Simulation summary

1. ScGaAl$_{2}$N$_{4}$ (scandium gallium aluminum nitride) [Cmmm, No. 65]: DFT-LDA E$_{form}$ -1.4 eV per atom
2. Ga$_{7}$NP$_{3}$As$_{3}$ [R3m, No. 160]: HSE06 hybrid DFT (remark: doubtful: it includes the strain energy of another functional's geometry) E$_{form}$ -0.4 eV per atom
3. La-Zn compound La$_{3}$Zn$_{2}$ [Immm, No. 71]: SG4 E$_{form}$ -0.2 eV per atom
4. Ca-Y-Cu-Al compound CaYCuAl [F$\bar{4}$3m, No. 216]: r²SCAN+rVV10 E$_{form}$ -0.2 eV per atom
5. CsRbMg2Bi2 [P4mm]: r2SCAN meta-GGA E$_{form}$ -0.6 eV per atom
6. Y$_{4}$NS$_{3}$ [Cmmm, No. 65]: DFT-LDA E$_{form}$ -2.2 eV per atom
7. Hg$_{5}$Cd$_{3}$S$_{6}$Se$_{2}$ [P3m1, No. 156]: PBEsol+D3(BJ) (remark: doubtful: it includes the strain energy of another functional's geometry) E$_{form}$ -0.4 eV per atom
8. Pb$_{3}$Mg$_{2}$S$_{3}$Se$_{2}$ [R$\bar{3}$m, No. 166]: rSCAN (remark: doubtful: it includes the strain energy of another functional's geometry) E$_{form}$ -1.0 eV per atom
9. Mg-Pt-In-Al compound Mg$_{4}$Pt$_{2}$InAl [P$\bar{6}$m2, No. 187]: r²SCAN+SOC E$_{form}$ -0.7 eV per atom
10. ScHfIrPd [F-43m]: HSE06 hybrid DFT E$_{form}$ -1.1 eV per atom
11. Ba-Sr-Ca-Zn compound Ba$_{6}$Sr$_{2}$CaZn$_{3}$ [Cmm2, No. 35]: WC (remark: doubtful: it includes the strain energy of another functional's geometry) E$_{form}$ 0.0 eV per atom
12. Cd$_{2}$AlIn$_{3}$O$_{8}$ (cadmium aluminum indium oxide) [R$\bar{3}$m, No. 166]: DFT (PBEsol) E$_{form}$ -1.7 eV per atom
13. AsSbOS$_{2}$ [P4/nmm, No. 129]: r²SCAN+D3(BJ) E$_{form}$ -0.4 eV per atom
14. Ti-Pt-Ga compound TiPt$_{2}$Ga [P6$_{3}$/mmc, No. 194]: PET-MAD-S 1.6 (machine-learned potential) E$_{form}$ -0.9 eV per atom
15. ZnBaAsH [P3m1, No. 156]: RPA@r²SCAN E$_{form}$ -0.8 eV per atom
16. Sc3ZnN [P63/m]: MACE-MPA-0 (machine-learned potential) E$_{form}$ -0.9 eV per atom